The (100) surface plane of Gd₃Zn₁₁ (Immm) (top layer Gd₃Zn₁₁, then Gd₃Zn₁₁) was studied in r²SCAN, where its surface formation energy equals 1.2 J m⁻².
Within r2SCAN with HSE06 band edges, Nb at the Mo position (Nb_Mo) in In₂MoO₆ (P4₂/mnm) is found to have an unpaired-spin count for q = +1 of 0.00, an unpaired-spin count for q = 0 of 1 and an unpaired-spin count for q = -1 of 0.00.
Within r²SCAN, the (001) surface of Ba2InGa4Al3 (P-4m2) (ending in Al over 2 Ga) is found to have a WF of 3.9 eV.
K at the Ba position (K_Ba) in B₆Ba₇O₁₈Zr (R-3) (site 18f at 0.04 0.47 0.31, in the growth that favours it most) was studied in r2SCAN with HSE06 band edges (remark: further charges may be stable), where its ΔEf(q = 0) with the Fermi energy at the VBM equals 1.05 eV and its ΔEf(q = -1) with the Fermi energy at the VBM equals 2.48 eV.
Within DD-RSH-CAM, the Te vacancy (V_Te) in CuInMgTe₃ (Cm) (site 2a at 0.5 0 0.2) (remark: further charges may be stable) is found to have a (0/2+) charge transition level above the VBM of 0.42 eV, a (0/2+) charge transition level below the CBM of 1.43 eV, a (−/0) charge transition level above the VBM of 1.82 eV and a (−/0) charge transition level below the CBM of 0.03 eV.
A native O interstitial (Oᵢ) in zircon-type O₄PSc was studied in r2SCAN with HSE06 band edges (remark: further charges may be stable), where its zero-phonon line for hole capture in charge state -2 equals 3.44 eV, its Franck-Condon shift dFC for capture of a hole by a center of charge -2 equals 1.53 eV, its PL band maximum ħω_max for radiative capture of a VBM hole in charge state -2 equals 1.91 eV and its emission linewidth at 300 K for hole capture by the -2 charge state equals 0.78 eV.
The (001) surface plane of P₄S₁₃V₂ (P-1) (top layer P, then S and 2 S) was studied in r2SCAN+rVV10, where its shift of the outer P atoms toward the vacuum, relative to the slab midplane equals 0.03 angstrom.
The (10-10) surface of LaMgAg (P-62m) (ending in La over Ag) was studied in r²SCAN, where its WF equals 2.9 eV.
Within HSE06, N at the O position (N_O) in Ga₅Lu₃O₁₂ garnet is found to have a (2+/3+) charge transition level above the VBM of 0.93 eV, a (2+/3+) charge transition level below the CBM of 4.28 eV, a (+/2+) charge transition level above the VBM of 1.66 eV, a (+/2+) charge transition level below the CBM of 3.55 eV, a (0/+) charge transition level above the VBM of 1.90 eV and a (0/+) charge transition level below the CBM of 3.31 eV.
Within r²SCAN, the (0001) surface plane of B₄Ir₃Sc (P6₃/m) (top layer half a plane of B, then ScIr₃B₃) is found to have a direction-averaged surface stress (tensile positive) of 3.0 N/m.
Within r²SCAN, the (010) surface of BaAg2SnS4 (I222) (ending in 2 S over BaAg2Sn, from the bulk band edges) is found to have an IP of 5.2 eV.
The (10-10) surface plane of Fe₂Mo Laves phase (P6₃/mmc) (top layer Mo₂Fe, then 2 Fe) was studied in r²SCAN, where its magnetic moment within the atomic spheres of the uppermost Fe atoms equals 3.19 μB.